First-principles data

- Ir2Th in Fd-3m: r²SCAN (remark: with most of the surface rearranged) elongation of the equilibrium shape 1, flatness of the equilibrium shape 1, mean surface energy of the equilibrium shape 1.76 J/m², formation energy of a 5 nm particle -0.611 eV per atom, sphericity of the equilibrium shape 0.98
- AgCd3 in P-6m2: r2SCAN+rVV10 elongation of the equilibrium shape 1, flatness of the equilibrium shape 1.03, share of the equilibrium shape on its main form of face 29 %, mean surface energy of the equilibrium shape 0.82 J/m², formation energy of a 5 nm particle 0.097 eV per atom, sphericity of the equilibrium shape 0.92
- double perovskite Ca2FeO6Re: r²SCAN elongation of the equilibrium shape 1.07, flatness of the equilibrium shape 1.06, mean surface energy of the equilibrium shape 1.134 J/m², formation energy of a 5 nm particle -2.320 eV per atom, sphericity of the equilibrium shape 0.94
- eta2-AlCu: r²SCAN elongation of the equilibrium shape 1.06, flatness of the equilibrium shape 1.06, share of the equilibrium shape on its main form of face 19 %, mean surface energy of the equilibrium shape 1.458 J/m², formation energy of a 5 nm particle -0.081 eV per atom, sphericity of the equilibrium shape 0.95
- ilmenite-type GeO3Zn in R-3: r²SCAN elongation of the equilibrium shape 1, flatness of the equilibrium shape 1.94, share of the equilibrium shape on its main form of face 35 %, mean surface energy of the equilibrium shape 0.99 J/m², formation energy of a 5 nm particle -1.672 eV per atom, sphericity of the equilibrium shape 0.86
- Hg4Se3Te in Pmn2_1: r2SCAN+rVV10 elongation of the equilibrium shape 1.45, flatness of the equilibrium shape 1.02, mean surface energy of the equilibrium shape 0.28 J/m², formation energy of a 5 nm particle -0.135 eV per atom, sphericity of the equilibrium shape 0.93
- Al9Ca2Ir3 in Cmcm: r²SCAN elongation of the equilibrium shape 1.02, flatness of the equilibrium shape 1, share of the equilibrium shape on its main form of face 19 %, mean surface energy of the equilibrium shape 1.543 J/m², formation energy of a 5 nm particle -0.602 eV per atom, sphericity of the equilibrium shape 0.96
- Hf4N3 in R3m: r²SCAN elongation of the equilibrium shape 1.11, flatness of the equilibrium shape 1, share of the equilibrium shape on its main form of face 53 %, mean surface energy of the equilibrium shape 2.004 J/m², formation energy of a 5 nm particle -1.428 eV per atom, sphericity of the equilibrium shape 0.92
- FeSc6Te2 in P-62m: r²SCAN elongation of the equilibrium shape 1.461, flatness of the equilibrium shape 1, share of the equilibrium shape on its main form of face 62 %, mean surface energy of the equilibrium shape 0.93 J/m², formation energy of a 5 nm particle -0.485 eV per atom, sphericity of the equilibrium shape 0.91
- GdAuTe2 in P-421m: r2SCAN+rVV10 elongation of the equilibrium shape 1, flatness of the equilibrium shape 1.21, share of the equilibrium shape on its main form of face 32 %, mean surface energy of the equilibrium shape 0.53 J/m², formation energy of a 5 nm particle -0.868 eV per atom, sphericity of the equilibrium shape 0.94
- monoclinic wolframite NbO4Sc: r²SCAN elongation of the equilibrium shape 1.22, flatness of the equilibrium shape 1.2, share of the equilibrium shape on its main form of face 23 %, mean surface energy of the equilibrium shape 1.16 J/m², formation energy of a 5 nm particle -3.252 eV per atom, sphericity of the equilibrium shape 0.932
- ZrMo2Al4 in I4/mmm: r²SCAN elongation of the equilibrium shape 1, flatness of the equilibrium shape 1.1, mean surface energy of the equilibrium shape 1.985 J/m², formation energy of a 5 nm particle -0.149 eV per atom, sphericity of the equilibrium shape 0.95